Computed values

r²SCAN+D3(BJ) run on Al3B5N5P3 (Cm), sheet, thickness of 2 layers finished: electron effective mass = 0.62 electron masses
HSE06 run on KRbAl2As2O (P-1) (remark: doubtful) finished: electron effective mass = 0.23 electron masses
mBEEF run on TeAsCl (P63mc), sheet, 2 layers finished: electron effective mass = 0.23 electron masses
TASK run on Li2TaO3 (C2/m) finished: electron effective mass = 1.90 electron masses
r2SCAN run on MgBeSi2P4 (I-4) finished: electron effective mass = 0.38 electron masses
PBEsol run on Ga2BN2As (Imm2) finished: electron effective mass = 0.17 electron masses
GLLB-SC run on Sr2CdBiSb (Cmc21) finished: electron effective mass = 0.06 electron masses
LDA run on lithium aluminum gallium oxide (Li3AlGa2O6) (C2/m) finished: electron effective mass = 0.47 electron masses
r²SCAN+rVV10+SOC run on Li2TeI6 (R-3) finished: electron effective mass = 1.84 electron masses
GAM run on barium strontium calcium sulfide (Ba2SrCaS4) (Cmmm) (remark: doubtful) finished: electron effective mass = 0.48 electron masses
GAM run on cesium thallium iodide (CsTl4I5) (Immm) finished: electron effective mass = 0.50 electron masses
PBEsol run on sodium lithium magnesium telluride (NaLiMgTe2) (Cm) finished: electron effective mass = 0.18 electron masses